Formula & Space group & System & Functional & Remark & Surface energy per unit area [J/m^2] \\
\hline
AcMgSi(103) surface & P4/nmm & - & DFT (r2SCAN) & - & 0.87 \\
N2Si2Th(01-11) surface & P-3m1 & - & DFT (r2SCAN) & - & 1.17 \\
N2OsTc4Ti(20-23) surface & P-6m2 & - & DFT (r2SCAN) & - & 3.13 \\
AsNiSi3(0001) surface & P-3m1 & spin-restricted & DFT (r2SCAN) & - & 0.05 \\
marcasite iron disulfide(110) surface & - & spin-restricted & r2SCAN+rVV10 & may be polar & 1.73 \\
Ca2Pd3Ge & R-3m & (0001) surface, another cut & DFT (r2SCAN) & - & 1.05 \\
AgHPd(001) surface & P4/mmm & - & DFT (r2SCAN) & - & 0.97 \\
S3SnZr(102) surface & Pnma & - & r2SCAN+rVV10 & - & 0.31 \\
HfZr2 & Cmcm & (111) surface & DFT (r2SCAN) & - & 2.01 \\
PtTi(010) surface & Cmcm & - & DFT (PBE) & - & 1.60 \\
As4BaNi4Rb(001) surface & P4/mmm & another termination, nonmagnetic calculation & DFT (PBE) & - & 0.46 \\
CaLuPt2(110) surface & Fm-3m & - & DFT (r2SCAN) & - & 1.00 \\
BaGe2Ni2(001) surface & I4/mmm & spin-restricted & r2SCAN+rVV10 & - & 0.99 \\
B2 ruthenium monosilicide(110) surface & - & - & DFT (PBE) & - & 1.60 \\
BBa3BiO3(100) surface & P-421m & - & r2SCAN+rVV10 & - & 0.61 \\
Mo2Ni3Si Laves phase(0001) surface & - & - & DFT (r2SCAN) & - & 2.85 \\
BaBiSbZn(114) surface & I4/mmm & - & r2SCAN+rVV10 & - & 0.67 \\
Ce2CsN3(0001) surface & P-3m1 & differently terminated & r2SCAN+rVV10 & may be polar & 1.29 \\
distorted perovskite strontium hafnium sulfide(001) surface & - & - & r2SCAN+rVV10 & - & 0.83 \\
CaDySi2(001) surface & Pmmn & - & DFT (r2SCAN) & - & 0.56 \\
BaAlGeH & P3m1 & (0001) surface & r2SCAN+rVV10 & may be polar & 1.07 \\
Cs2Ru3Ir3P5 & I-4m2 & (001) surface, another cut & r2SCAN+rVV10 & - & 0.82 \\
BiCsRh2Sb(001) surface & I4mm & - & DFT (PBE) & - & 0.21 \\
bismuth dioxide (BiO2) & Fm-3m & (210) surface, differently terminated & DFT (PBE) & - & 0.60 \\
Au4CsSn5(0001) surface & P-6m2 & - & DFT (PBE) & - & 0.25 \\
Pt5Sb2Si(211) surface & I4/mcm & - & DFT (r2SCAN) & - & 0.25 \\
Ba3SnO & Imma & (121) surface & r2SCAN+rVV10 & - & 0.64 \\
Ag2BaGe2(110) surface & I4/mmm & - & DFT (PBE) & - & 0.68 \\
Al2Pt3Th(11-21) surface & P6/mmm & - & r2SCAN+rVV10 & - & 1.66 \\
BiCl6Tl(111) surface & C2 & - & vdW-DF3-opt2 & - & 0.20 \\
Heusler AlHfNi2(110) surface & Fm-3m & spin-restricted & DFT (r2SCAN) & - & 1.90 \\
Ba5Si3 & I4/mcm & (112) surface, another cut & DFT (PBE) & - & 0.45 \\